First-principles data

compound  symmetry  case  theory  remark  result
monoclinic P21/c ZrO2 with 6.25% cation-site Pr doping and 1.56% of O sites vacant for charge compensation  -  stress-free, Zr30Pr2O63 SQS supercell, one configuration  r2SCAN+rVV10  -  mean static relative permittivity at constant strain 20.3; lowest principal static dielectric constant at constant strain 16.8; intermediate principal clamped static permittivity ε^S 21.4; highest principal static k value at fixed strain 22.8
diamond (carbon)  -  substitutional zirconium dopant (ZrC), neutral, defect concentration 1 × 10²⁰ cm⁻³  r2SCAN + T-matrix and Boltzmann transport  this method missed its lab check  lattice thermal conductivity κ_L at 300 K for a boundary mean free path of 20 nm 57.9 W/(m K); lattice thermal conductivity κ_L at 300 K for a boundary mean free path of 100 nm 140 W/(m K); lattice thermal conductivity κ_L at 300 K for a boundary mean free path of 1000 nm 234 W/(m K)
aqueous oxidation of the Si-C bond of Si(OH)3-CH2SiH3 (a cluster model of SiC or SiCO) by H2O2  -  3 more waters included explicitly, 1 mol dm⁻³ etchant, oxidation proceeds stepwise  B3LYP-D4/C-PCM  this method missed its lab check  free energy rise between the two structures that determine the ωB97M-V barrier (25 °C) 154.7 kJ mol⁻¹
tBuOH adsorbed on α-quartz SiO2(0001) with 9.7 geminal silanols per nm²  -  coverage 0.70 per nm², intact  ωB97M-V//r2SCAN+rVV10  the same calculation in r2SCAN+rVV10 missed its lab check  E_ads (negative for stable adsorption) -0.68 eV
Ru65O35 with an amorphous structure  -  quenched from the melt  PBEsol  not fully relaxed; a learned potential made the glass  gravimetric density 9.65 g/cc
CaSn3  Pm-3m  r2SCAN structure  r2SCAN with spin–orbit coupling + Boltzmann transport with a constant mean free path  the same calculation in r2SCAN missed its lab check; the lattice has imaginary phonons at 295 K in one or more functionals  ordinary low-field Hall coefficient R_H at 295 K (negative for electrons) 3.62 ×10⁻¹⁰ m³/C
N vacancy close to the GaN(0001)/Al2O3 interface  -  d = 1.5 Å from interface 1 into GaN, (0001) Ga-face of GaN abutting Al2O3, NN: 4 Ga  HSE06  one site in one model; one charge is only metastable; not converged with the cell's size; this method missed its lab check  (-1/-3) charge transition level above the VBM of amorphous Al2O3 4.50 eV; separation between the amorphous Al2O3 conduction-band edge and the -1/-3 trap level, E_C − E_t 0.94 eV; ε(-2/-3) − E_VBM, GaN 4.05 eV; thermodynamic transition level (-2/-3), energy below the conduction band edge of GaN -0.84 eV; (-2/-3) charge transition level above the VBM of amorphous Al2O3 4.47 eV; separation between the amorphous Al2O3 conduction-band edge and the -2/-3 trap level, E_C − E_t 0.97 eV
SiN adsorbed on Al-terminated Al3Ti(110)  -  -  r2SCAN+rVV10//rev-vdW-DF2  the same calculation in rev-vdW-DF2 missed its lab check  formation energy w.r.t. NH3(g) + SiH4(g) + H2(g) -0.58 eV
the reactant complex of the gas-phase protolysis Nb(CH3)3Cl2 + HCl → Nb(CH3)2Cl3 + CH4  -  singlet  r2SCAN-D4//ωB97X-D3(BJ)  not checked against measurements  enthalpy at 298 K with respect to the infinitely separated reactants -11.6 kJ mol⁻¹
wurtzite-structure AlN with 8.33% of its cation sites occupied by Sc  -  film orientation (0001), biaxial strain 0%, one Al44Sc4N48 SQS, switching path: uniform, via layered hexagonal  r2SCAN+rVV10  -  P_s = ΔP/2 along the c axis 129.3 μC cm⁻²; mean anion displacement between the two polarization states, relative to the cations 1.155 angstrom; effective charge per anion over the polarization reversal path -2.98 e
oxygen replacing one molybdenum atom 1.2 Å beneath the silicon-terminated (10-11) face of hexagonal MoSi2  -  relaxed O position: off-site  BEEF-vdW on rescaled rev-vdW-DF2 geometries  the same calculation in rev-vdW-DF2 missed its lab check on pure metals  incorporation energy of O in place of Mo (vs. gaseous H2O less H2 for O, crystalline Mo for the removed atom) 0.97 eV; segregation energy relative to the equivalent site 4.6 Å below the surface (negative if this site is favored) -2.48 eV
the reaction CH3CH2CH2C* → CH3CH2CHC* + H* on W(110)  -  -  harmonic transition-state theory on rev-vdW-DF2  this method missed its lab check on barriers  log10 of the forward rate coefficient in s⁻¹ at 200 °C 9.6; log10 of the forward rate coefficient in s⁻¹ at 300 °C 10.2; log10 of the forward rate coefficient in s⁻¹ at 400 °C 10.6; log10 of the reverse rate constant in s⁻¹ at 300 °C, per site at unit coverages 7.7
nitrogen vacancy near the Si3N4/Si(001) interface  -  0.3 Å into the amorphous Si3N4 from interface 1, total charge +1, reaction: among the atoms of the N vacancy + H2, a step that breaks H-H and forms Si-H, Si-N and Si-H  HSE06  one path at one site in one model; a more direct path may be much lower; not checked against measurements  forward activation energy 0.07 eV; E_TS − E_FS 2.32 eV
aqueous conversion of [Ta(C4H3O6)(OH)3]⁻ (distorted octahedral, singlet, ligand bound by 1 alcohol O and 2 carboxyl O, protonated at alcohol O) to [Ta(C4H3O6)(OH)3(H2O)]⁻ (octahedral, singlet, ligand bound by 1 alcohol O and 1 carboxyl O, protonated at alcohol O)  -  balanced by liquid water; ligand, in any protonation state: L-tartrate  r2SCAN-D4/SMD//B3LYP-D4 with no outer waters  not checked against measurements  standard free energy change ΔG° at 25 °C 15.6 kJ mol⁻¹
gaseous ZrCl2(NMe2)2⁺  -  doublet, cation of: dichlorobis(dimethylamido)zirconium  ωB97X-D3(BJ)  -  Hirshfeld atomic charge of Zr 0.74 e; Hirshfeld net atomic charge on each chlorine -0.14 e; Hirshfeld charge of the most electron-rich dimethylamido ligand 0.12 e; most positive Hirshfeld partial charge on a single N(CH3)2 ligand 0.42 e; Hirshfeld spin population on the Zr atom -0.04; Hirshfeld atomic spin population of each Cl 0.00
HF2⁻-mediated In–O bond breaking with NH4⁺ participation in the In2O3 model compound In(OH)2(H2O)-OIn(OH)2(H2O) in water  -  route starting with metal binding of the new group, in 1 M pre-associated etchant with 3 extra explicit solvent waters  r2SCAN-D4/SMD//B3LYP-D4  this method missed its lab check; includes the metal's uptake of water; the metal may hold too few waters; forms with a further bridge, which can be much lower, were left out  ΔG of the reactant complex vs. separated reactants (25 °C) -71.1 kJ mol⁻¹; G(TS1) − G(separated reactants) for In–F formation at 25 °C -67.4 kJ mol⁻¹; G_rel of the intermediate after coordination of a new non-water ligand to the metal and before bond cleavage (25 °C, reference: separated reactants) -92.3 kJ mol⁻¹; ΔG_PC relative to isolated reactants (T = 25 °C) -43.5 kJ mol⁻¹